compound; symmetry; system; method; result
CaSnTe2; C2/c; gap: HSE06, wavelength: 1064, thickness: 500; an independent-particle absorption spectrum with spin-orbit coupling (r2SCAN, with HSE06's shift); "theoretical SOC-included offset of the absorption edge above Eg 0.08 eV; real part of the complex refractive index at 1064 nm including spin-orbit effects 3.99; birefringence at 1064 nm with SOC 0.084"
Zn10Si9As12P4Te4; I-4; gap: HSE06, wavelength: 800, thickness: 500; an independent-particle absorption spectrum with spin-orbit coupling (r2SCAN, with HSE06's shift); "theoretical SOC-included offset of the absorption edge above Eg 0.29 eV; real part of the complex refractive index at 800 nm including spin-orbit effects 3.40; birefringence at 800 nm with SOC 0.022"